Calculated properties

| Formula | System | Method | Remark | Result |
|---|---|---|---|---|
| CoCl<sub>2</sub> + SiCl<sub>2</sub> → Co(SiCl<sub>3</sub>)Cl (insertion, gas phase) | - | r2SCAN-D4//ωB97X-D3(BJ) | the same calculation in ωB97M-V missed its lab check on transition metals' reaction enthalpies; a ground state's spin is unsure | ΔH<sub>rxn</sub> at 298 K -106.8 kJ mol⁻¹ |
| protonolysis reaction WCl<sub>3</sub>F<sub>2</sub>(g) + HF(g) → WCl<sub>2</sub>F<sub>3</sub>(g) + HCl(g) | - | PBE0-D3(BJ)//ωB97X-D3(BJ) | the same calculation in ωB97M-V missed its lab check on transition metals' reaction enthalpies; strong spin-orbit coupling is left out | ΔH<sub>rxn</sub> at 298 K -0.3 kJ mol⁻¹ |
| the gas-phase protolysis RhF6 + CH3CH2OH → Rh(CH3CH2O)F5 + HF | - | r2SCAN-D4//ωB97X-D3(BJ) | the same calculation in ωB97M-V missed its lab check on transition metals' reaction enthalpies; spin-contaminated; a ground state's spin is unsure; a species has a lower, rearranged form | ΔH<sub>rxn</sub> at 298 K -74.0 kJ mol⁻¹ |
| gas-phase protolysis MnCp2 + CH3C(O)OH → Mn(CH3C(O)O)Cp + CpH | - | r2SCAN-D4//ωB97X-D3(BJ) | the same calculation in ωB97M-V missed its lab check on transition metals' reaction enthalpies; a ground state's spin is unsure | ΔH<sub>rxn</sub> at 298 K -33.2 kJ mol⁻¹ |
| gas-phase ligand exchange Sc(Me-amd)3 + AlH3 → ScH(Me-amd)2 + AlH2(Me-amd) | Me-amd: N,N'-dimethylacetamidinate | PBE0-D3(BJ)//ωB97X-D3(BJ) | not checked against measurements | ΔH<sub>rxn</sub> at 298 K -11.8 kJ mol⁻¹ |
| protonolysis reaction WOCl<sub>3</sub>F(g) + HF(g) → WOCl<sub>2</sub>F<sub>2</sub>(g) + HCl(g) | - | r2SCAN-D4//ωB97X-D3(BJ) | the same calculation in ωB97M-V missed its lab check on transition metals' reaction enthalpies | ΔH<sub>rxn</sub> at 298 K -31.3 kJ mol⁻¹ |
| GeCl<sub>4</sub> + SiHCl → GeCl<sub>3</sub>SiHCl<sub>2</sub> (insertion, gas phase) | - | CCSD(T)//ωB97X-D3(BJ) | - | ΔH<sub>rxn</sub> at 298 K -233.5 kJ mol⁻¹ |
| gas-phase formation of Ru(SiHCl2)F4 and HF from RuF5 and SiH2Cl2 by silylation | - | PBE0-D3(BJ)//ωB97X-D3(BJ) | not checked against measurements; a species has a lower, rearranged form | ΔH<sub>rxn</sub> at 298 K -164.4 kJ mol⁻¹ |
| protonolysis reaction Al(OH)<sub>2</sub>Cl(g) + H<sub>2</sub>O(g) → Al(OH)<sub>3</sub>(g) + HCl(g) | - | r2SCAN-D4//ωB97X-D3(BJ) | - | ΔH<sub>rxn</sub> at 298 K 21.5 kJ mol⁻¹ |
| gas-phase protolysis ScCp2Cl + HCOOH → Sc(HCOO)Cp2 + HCl | - | ωB97M-V//ωB97X-D3(BJ) | this method missed its lab check on transition metals' reaction enthalpies | ΔH<sub>rxn</sub> at 298 K -31.7 kJ mol⁻¹; ΔG of reaction at 100 °C and 1 bar -15.9 kJ mol⁻¹; ΔG of reaction at 200 °C and 1 bar -12.0 kJ mol⁻¹; ΔG of reaction at 300 °C and 1 bar -8.3 kJ mol⁻¹; ΔG of reaction at 400 °C and 1 bar -4.8 kJ mol⁻¹ |
| NiCl<sub>2</sub> + SiHCl → Ni(SiHCl<sub>2</sub>)Cl (insertion, gas phase) | - | CCSD(T)//ωB97X-D3(BJ) | the same calculation in ωB97M-V missed its lab check on transition metals' reaction enthalpies; a large T1 diagnostic; an atom bridges the metal and another atom in the product | ΔH<sub>rxn</sub> at 298 K -220.1 kJ mol⁻¹ |
| protonolysis reaction GeClF<sub>3</sub>(g) + HF(g) → GeF<sub>4</sub>(g) + HCl(g) | - | r2SCAN-D4//ωB97X-D3(BJ) | - | ΔH<sub>rxn</sub> at 298 K 5.0 kJ mol⁻¹ |